| Formula | Symmetry | System | Functional | Remark | Result |
|---|---|---|---|---|---|
| cubic BN | - | point defect Cr_i, each chemical potential set to the energy per atom of the pure element | rev-vdW-DF2 with HSE06 band edges | a lower state may be missing; not checked against measurements | formation energy with Fermi level in mid gap 13.05 eV; most stable charge with Fermi level in mid gap 0.00 e |
| Ga1 In1 O4 Zn1 | R3m | point defect B_In, each chemical potential set to the energy per atom of the pure element | r²SCAN with HSE06 band edges | not checked against measurements | formation energy with Fermi level in mid gap 0.80 eV; most stable charge with Fermi level in mid gap 0.00 e |
| zincblende ZnSe | F-43m | point defect Ti_i, each chemical potential set to the energy per atom of the pure element | r²SCAN with HSE06 band edges | a lower state may be missing; not checked against measurements | formation energy with Fermi level in mid gap 1.08 eV; most stable charge with Fermi level in mid gap 2 e |
| N2 O1 Si2 | Cmc21 | point defect Zn_i, each chemical potential set to the energy per atom of the pure element | rev-vdW-DF2 with HSE06 band edges | a lower state may be missing; not checked against measurements | formation energy with Fermi level in mid gap 3.15 eV; most stable charge with Fermi level in mid gap 0.00 e |
| baddeleyite-type HfO2 | - | point defect F_O, 4e Wyckoff site, 3 Hf + 1 O neighbours, mean distance 2.19 Å, chemical potentials set to the elemental phases | HSE06 | not checked against measurements | formation energy with Fermi level in mid gap -0.87 eV; most stable charge with Fermi level in mid gap 1 e; formation energy with Fermi level at valence band top (charge +1) -3.71 eV; formation energy with Fermi level at valence band top (charge 0) 1.79 eV; formation energy with Fermi level at valence band top (charge -1) 7.42 eV |
| ferroelectric LiNbO3 | - | point defect Zn_Nb, optimal growth conditions for doping, Zn at -2.19 eV and Nb at -7.72 eV on a chemical-potential scale where the pure elements are 0 | r²SCAN with HSE06 band edges | not checked against measurements | formation energy with Fermi level in mid gap 2.25 eV |
| ordered Hf0.5Zr0.5O2 | P-1 | point defect Na_i, ordered compound, μi set to the pure elements | r²SCAN with HSE06 band edges | a lower state may be missing; not checked against measurements | formation energy with Fermi level in mid gap 0.86 eV; most stable charge with Fermi level in mid gap 1 e |
| alpha-Al2O3 | R-3c | point defect H_i, each chemical potential set to the energy per atom of the pure element | HSE06 | not checked against measurements | formation energy with Fermi level in mid gap 1.75 eV; most stable charge with Fermi level in mid gap 1 e; formation energy with Fermi level at valence band top (charge +1) -2.31 eV; formation energy with Fermi level at valence band top (charge -1) 8.64 eV |
| 2H-MoTe2 | - | point defect Zn_i, each chemical potential set to the energy per atom of the pure element | rev-vdW-DF2 with HSE06 band edges | a lower state may be missing; not checked against measurements | formation energy with Fermi level in mid gap 1.29 eV; most stable charge with Fermi level in mid gap 1 e |
| α-Si3N4 | - | point defect O_i, each chemical potential set to the energy per atom of the pure element | rev-vdW-DF2 with HSE06 band edges | a lower state may be missing; not checked against measurements | formation energy with Fermi level in mid gap 0.24 eV; most stable charge with Fermi level in mid gap -2 e |
| rutile SnO2 | P42/mnm | interstitial Pd, with the pure elements as reservoirs | rev-vdW-DF2 with HSE06 band edges | a lower state may be missing; not checked against measurements | formation energy with Fermi level in mid gap 2.46 eV; most stable charge with Fermi level in mid gap 2 e |
| cubic In2O3 | - | point defect Ti_i, each chemical potential set to the energy per atom of the pure element | rev-vdW-DF2 with HSE06 band edges | a lower state may be missing; an unsure finite-size correction; not checked against measurements | formation energy with Fermi level in mid gap -4.90 eV; most stable charge with Fermi level in mid gap 4 e |